Crystal, Symmetry, Method, Result, measured
Ag1 Bi1 I4, P2/c, r²SCAN+D4, bulk modulus 14 GPa, -
Au1 Br48 Cu7 Tc1 Tl23, P-1, r²SCAN+U+rVV10, energy of formation -0.72 eV/atom, -
H3 N1 O3 W1, Pc, r²SCAN+rVV10, density 5.48 g/cm³; energy above competing phases -25 meV/atom; cohesive energy 4.99 eV/atom, -
Ru2 Si3, P-3m1, r2SCAN meta-GGA, density 6.81 g/cm³; energy above competing phases 237 meV/atom; cohesive energy 5.70 eV/atom; states at Fermi level 0.52 per eV per atom, "Ru2 Si3 (orthorhombic, Pbcn): density = 6.96 g/cm³ (X-ray density)"
As1 Cl1 Hg3 S1, P3m1, r²SCAN+rVV10, volume 29.0 Å³/atom, -
BeZn2Si3As6, C2, r2SCAN meta-GGA, shear modulus 53 GPa; Young's modulus 130 GPa, -
Na3SrBiO5, C2/m, r²SCAN+rVV10, energy of formation -1.88 eV/atom, -
Hf1 N1 Sc3(01-14) surface, P3m1, r2SCAN meta-GGA, surface energy 1.51 J/m2, -